{"compound": "TaWAs4", "space_group": "Cm", "system": "neutral As-on-W antisite, 36-atom cell, from the pure elements", "method": "MACE-MPA-0 (machine-learned potential)", "formation energy [eV]": 2.0}
{"compound": "Ru2CoSn", "space_group": "Fm-3m", "system": "(1 1 0) facet, film thickness 4.4 Å", "method": "DFT-PBE", "work function [eV]": 4.5}
{"compound": "pyrophanite (MnTiO3)", "space_group": "R-3", "system": "neutral Mn-on-Ti antisite, 40-atom cell, from the pure elements", "method": "DFT (LDA)", "remark": "doubtful: it includes the strain energy of another functional's geometry", "formation energy [eV]": 4.5}
{"compound": "InAl2As3", "space_group": "P3m1", "system": "neutral As vacancy (V_As) (next to 3 Al and 1 In), 54-atom supercell", "method": "PBE0", "largest spin moment on one atom [μB]": 0.026}
{"compound": "HfSiO4", "space_group": "I41/amd", "system": "(110) surface, 7.0 Å film", "method": "DFT-PBEsol", "surface energy [J/m²]": 1.4}
{"compound": "NaNbO3", "space_group": "R3c", "system": "(11-20) surface, 5.5 Å film", "method": "DFT-PBE", "remark": "doubtful: it includes the strain energy of another functional's geometry", "surface energy [J/m²]": 0.7}
{"compound": "Cd3SSeTe", "space_group": "P3m1", "system": "neutral Se vacancy (V_Se), 24-atom supercell", "method": "DFT-PBEsol", "mean outward shift of the defect site's first shell of neighbours [Å]": -0.315, "largest shift of a host atom [Å]": 1.078}
{"compound": "MnVSi2", "space_group": "P21", "system": "(100) surface, 4.6 Å film", "method": "DFT-PBEsol", "largest spin moment on one atom [μB]": 0.000}